[PET-OMAD-S (machine-learned potential)] Si7Ge3Sn4 (R3m), +3% biaxial strain in the (10-10) plane: atomic volume = 25.1 Å³/atom
[PBEsol+D3] hexagonal lanthanum lutetium oxide (LaLuO3) (P6_3/mmc, #194), P = 4 GPa: atomic volume = 15.3 Å³/atom
[SCAN] rutile tungsten dioxide (P4_2/mnm, #136): DOS near EF (about ±0.2 eV) = 0.287 states/eV per atom
[r2SCAN meta-GGA] monoclinic Sn3GeO8 (P2/m, #10): theoretical Eg^dir = 1.186 eV
[DFT (PBE)] spinel zinc indate, +1.2% [001] uniaxial strain: theoretical density = 6.402 g/cc, average nearest-neighbor distance = 2.102 angstrom, shortest Zn nearest-neighbour distance = 2.061 angstrom, maximum first-shell Zn–neighbour separation r_max = 2.061 angstrom, mean transverse normal strain = -0.410 %
[MACE-MPA-0 (machine-learned potential)] trigonal AgCu6In5 (P3m1, #156): bulk modulus = 62 GPa
[WC] trigonal InTlBi2 (P3m1, #156), P = 6 GPa: DOS near EF (about ±0.2 eV) = 0.099 states/eV per atom
[HSE03] rhombohedral scandium aluminate (ScAlO3) (R32, #155): theoretical Eg^dir = 6.206 eV
[MACE-MPA-0 (machine-learned potential)] AlIn2GaO6 (P-6m2): Hill-averaged shear modulus GH = 77.39 GPa, Young's modulus (Voigt–Reuss–Hill average) = 201.2 GPa, elastic tensor component C11 = 255.0 GPa, elastic tensor component C12 = 135.4 GPa, elastic tensor component C13 = 114.9 GPa, elastic tensor component C33 = 269.1 GPa
[DFT-LDA] Sn4S5Se3 (P3m1) (remark: without LO-TO splitting): highest phonon wavenumber at q = 0 (without LO–TO splitting) = 340 cm^-1
[SevenNet-l3i5 (machine-learned potential)] monoclinic AlGaSnO5 (P2/m, #10): E_form = -2.11 eV per atom
[PBE+D3(BJ)] trigonal VSn2S3Se3 (P3m1, #156), -3.6% [1-100] uniaxial strain: magnetic moment = 0.12 μB/atom